| crystal | symmetry | case | method | remark | result |
|---|---|---|---|---|---|
| gaseous Ru(CO)4(NMe3) | - | name: tetracarbonyl(trimethylamine)ruthenium | r²SCAN-D4//ωB97X-D3(BJ) | not checked against measurements | ionisation energy (vertical) 7.71 eV; adiabatic IP 6.84 eV; adiabatic electron affinity (AEA) with the anion as a loose complex of fragments 1.22 eV; VDE of the anionic complex of weakly interacting fragments 2.60 eV |
| single Pb atom inserted into an amorphous SiCN:H network with 39 at.% H | - | charge q = 0, average of all cells | DD-PBE0 on r²SCAN geometries | not checked against measurements; the glass is a bond-switching model; a lower path may be missing; charge or spin leaves the guest in some cells; an electronic state is unsure | barrier to diffuse 10 Å from its lowest-energy site 3.11 eV |
| gaseous HfF3(NH3) | - | name: amminetrifluorohafnium | ωB97M-V without VV10//ωB97X-D3(BJ) | not checked against measurements | average static electronic dipole polarizability 9.30 Å³ |
| Al(CH3CH(CH2)CH3)(Me-amd) adsorbed on Al/Co-terminated CoAl(110) | - | Me-amd: N,N'-dimethylacetamidinate | rev-vdW-DF2 | this method missed its lab check | reaction energy to form it from solid aluminum and gaseous CH4, NH3 and H2 3.81 eV |
| a single Cu adatom on Ru(0001) with Pd in a quarter of its top layer | - | - | r²SCAN+rVV10 | this method missed its lab check on metal adatoms; the added element's arrangement is assumed | E_ad, free-atom reference (negative for exothermic adsorption) -3.591 eV |
| amorphous In-Ga-Zn oxide (In:Ga:Zn = 2:2:1) | - | Ga atom (bonded to 4 O; 3.35 Å from the defect) at interstitial H (charge -1; as a hydroxyl; nearest metals Ga at 2.7 Å, Zn at 2.7 Å, In at 2.9 Å, In at 2.9 Å and In at 3.1 Å) | r2SCAN | not checked against measurements; a learned potential made the glass; metals trap two of the electrons, and in HSE06 such forms are almost never as stable as charge +1; without the cell's charged background, about 0.2 eV higher per unit of positive charge; with the core hole its sign may differ | Ga 1s binding energy shift in the initial-state approximation, relative to the Ga mean in the pristine film -0.19 eV; initial-state Ga 1s core-level shift (CLS) from the same atom's binding energy in the pristine structure -0.01 eV |
| OSG (SiCOH) with one methyl group per Si atom (modeled as Si22C22O33H66) | - | reaction Si-CH3 + HCl → Si-Cl + CH4 of one molecule with one Si-CH3 bond, one bond picked for low TS energy, initial length 1.85 Å, attacked Si coordination: 2 O + 2 C, leaving C coordination: 3 H + 1 Si (111°, 111°, 113° to the bond), values at the TS | r²SCAN+rVV10 | the glass is a bond-switching model | Bader atomic charge Q of the attacked silicon centre 2.99 e; net atomic charge of the leaving C from Bader analysis -0.39 e; Bader charge on the Cl atom of the molecule -0.72 e; Bader charge of the transferred hydrogen 0.10 e |
| coherently strained Os film on bare cubic TaN(100) | - | - | PBEsol | the same calculation in r2SCAN+rVV10 missed its lab check on wetting; a layer relaxed to another structure in this method; includes a change of the substrate itself; a form with a torn or sheared substrate is lower; a soft, vacancy-free slab, unlike the real crystal; the slab's layers can slide, which moves energies by 0.2 eV | formation energy per atom of monolayer 3 relative to the unstrained bulk metal 0.59 eV |
| Si dangling bond with two N and one O back bonds near the Si(001)/Si2N2O interface | - | 3.4 Å into the amorphous Si2N2O from interface 2, total charge +1, reaction: Si-H + H on an anion → bare Si + H2 | HISS + transition-state theory with a kT/h prefactor | one path at one site in one model; the bonds that change differ from those named; the reactants have a lower arrangement; not checked against measurements | log10 k_f (k_f in s⁻¹, ZPE-corrected) at 125 °C 6.3; log10 k_f (k_f in s⁻¹, ZPE-corrected) at 400 °C 9.2 |
| a-SiO2 functionalized with OH at 4.1 groups/nm² | - | Hf atom (in a molecule with no bond to the surface; bonded to 2 Cl and 10 C) of intact adsorbed HfCp2Cl2, adsorbed at an areal density of 0.69/nm² | HSE06 ΔSCF on r²SCAN+rVV10 geometries | not checked against measurements; one small patch, and a learned potential made the glass; the surface is metastable, as it has a lower form; less sure for a transition metal in a compound | core-level Hf 4f7/2 binding-energy shift (relative to Hf bonded to 2 Cl and 10 C in gaseous HfCp2Cl2) -0.26 eV |
| amorphous InGaZnO4 of low density (5.24 g/cm³) | - | O atom (bonded to 1 In and 2 Zn; 2.85 Å from the defect) at interstitial H (charge +1; as a hydroxyl; nearest metals In at 2.8 Å, Zn at 2.9 Å, In at 3.0 Å, Zn at 3.0 Å and In at 3.1 Å) | r2SCAN | not checked against measurements; a learned potential made the glass; includes a lasting rearrangement of the glass; without the cell's charged background, about 0.2 eV higher per unit of positive charge; with the core hole its sign may differ | O 1s binding energy shift in the initial-state approximation, relative to the O mean in the pristine film -1.06 eV; initial-state O 1s core-level shift (CLS) from the same atom's binding energy in the pristine structure -0.12 eV |
| a-InGaZnO (In:Ga:Zn = 1:3:2) | - | O atom (bonded to 2 In and 1 Ga; to 3 In and 1 Ga without the defect; 2.39 Å from the defect) at an O vacancy (charge +2; the missing O was bonded to 2 In and 1 Zn; nearest metals In at 2.2 Å, In at 2.5 Å, Zn at 2.7 Å, Ga at 3.4 Å and Ga at 3.5 Å) | HSE06 on r²SCAN geometries | such values missed their lab check; a learned potential made the glass; includes a lasting rearrangement of the glass; the sign means little, as η is near 1 | oxygen-17 quadrupolar coupling C_Q 4.24 MHz |
| Ta2C | P-3m1, No. 164 | Si diffusion via vacancies, on the Ta sublattice, in a pair with one Ta vacancy | r2SCAN | not checked against measurements; activation energies built on it missed their lab check | migration barrier within the (001) plane 3.68 eV; upper limit on the migration energy for diffusion in all three dimensions 5.26 eV; highest saddle-point energy for solute jumps, relative to the most stable solute–vacancy pair 3.68 eV |
| the reaction CoO(CH2CHCH2)* → Co(CH2CHCH2)* + O* on Co(0001) | - | - | harmonic transition-state theory on rev-vdW-DF2 | this method missed its lab check on barriers | lg(k_fwd/s⁻¹) at 200 °C 8.7; lg(k_fwd/s⁻¹) at 300 °C 9.4; lg(k_fwd/s⁻¹) at 400 °C 9.9; log10 of the site-normalized backward rate constant in s⁻¹ at unit coverages, 300 °C 11.0 |
| amorphous In-Ga-Zn oxide (In:Ga:Zn = 1:1:4) | - | Zn atom (bonded to 5 O; to 4 O without the defect; 2.98 Å from the defect) at interstitial H (charge -1; as a hydroxyl; nearest metals Ga at 2.4 Å, Zn at 2.5 Å, Zn at 2.6 Å, Ga at 2.8 Å and Ga at 3.0 Å) | HSE06 on r²SCAN geometries | such values missed their lab check; a learned potential made the glass; it may ionize in a larger cell; metals trap two of the electrons, and in HSE06 such forms are almost never as stable as charge +1 | ⁶⁷Zn quadrupole coupling C_Q (eQV_zz/h) -25.7 MHz |
| gas-phase electron-impact dissociative ionization GeH2Cl + e⁻ → H⁺ + GeHCl + 2e⁻ | - | - | CCSD(T)//ωB97X-D3(BJ) | not checked against measurements | thermodynamic threshold energy at 0 K 15.51 eV |